Computed values

Q: What does HSE06 hybrid DFT give for Mg4Zn3CdS8 (P1)?
A: The density ρ is 3.131 g cm⁻³, the nearest-neighbor distance averaged over all atoms is 2.389 Å, the unit-cell edge length a is 7.560 Å, the b lattice parameter is 7.569 Å, the lattice constant c is 7.923 Å and the average nearest-neighbor distance around Cd (CN = 4) is 2.525 Å.

Q: What does GGA-PBEsol give for BaAlSnH (P3m1)?
A: The bulk modulus K is 43 GPa.

Task: estimate the GGA-PBEsol result for AlGaP2S6Se2 (P1).
Answer: calculated bandgap energy 1.78 eV

Q: What does TPSS give for neutral Cu on the Ni site in NiCuAl3 (P3m1) (periodic cell with 30 atoms)?
A: The DOS near E_F (about ±0.4 eV) is 0.213 states/eV per atom.

Task: estimate the HSE06 hybrid DFT result for a neutral In vacancy (site 2 of 2) in In2NAs (Pmc21) (32-atom cell, from the pure elements) (remark: doubtful: it includes the strain energy of another functional's geometry).
Answer: formation enthalpy 3.66 eV

Task: estimate the TM result for neutral In on the Al site (site 2 of 5) in In2Al5As5Sb2 (Cm) (42 atoms per supercell, pure elements as reference) (remark: doubtful: it includes the strain energy of another functional's geometry).
Answer: formation enthalpy 0.33 eV

Task: estimate the PET-MAD-S 1.6 (machine-learned potential) result for BeZn3Te4 (P-43m).
Answer: v_L (polycrystal) 3.909 km/s, polycrystalline transverse sound velocity 2.185 km/s and Debye characteristic temperature from elastic data 241.4 K

Task: estimate the r2SCAN meta-GGA result for a (001) thin film of IrPt (approximately 8 Å thick, with Rh on the outermost Ir sites).
Answer: work function Φ 5.36 eV

Q: What does HSE06 hybrid DFT give for blue gold (AuIn2) (remark: doubtful)?
A: The DOS near E_F (about ±0.4 eV) is 0.274 states/eV per atom.

Q: What does PET-MAD-S 1.6 (machine-learned potential) give for TaRu2In (P4/mmm)?
A: The formation energy is -0.42 eV atom⁻¹.

Q: What does rVV10 give for a sheet of AuNbS3 (P21/m) (2 layers)?
A: The cleavage energy E_cl is 0.47 J/m2.

Task: estimate the GGA-PBEsol result for Hf substituting for Sc in ScBiO4 (Cmmm) (1 in 4).
Answer: ΔE_sub -1.34 eV

Task: estimate the HISS result for the MnCu3Al4 (110) surface (P4/mmm) (8.2 Å thin film) (remark: doubtful: it includes the strain energy of another functional's geometry).
Answer: E_surf 0.98 J/m2

Q: What does r2SCAN meta-GGA give for Ti4AlC2S (P-6m2)?
A: The unit-cell edge length a is 3.129 Å and the lattice constant c is 12.45 Å.

Q: What does PET-MAD-S 1.6 (machine-learned potential) give for the CsBr3 (11-20) surface (R-3m) (6.4 Å thin film)?
A: The E_surf is 0.08 J/m2.

Q: What does GGA-PBEsol give for the Sc2BiSe (10-10) surface (R-3m) (4.6 Å thin film)?
A: The work function Φ is 4.08 eV.